Simulation summary

Task: estimate the RPBE result for Co-for-Ir substitution at the Σ5 (310)[001] symmetric tilt grain boundary in IrAl of CsCl type (solute concentration at the boundary of 1 atom/0.85 nm²) (remark: not checked against measurements).
Answer: minimum segregation energy over all sites, relative to a substitutional site in bulk IrAl (negative if bound) 0.23 eV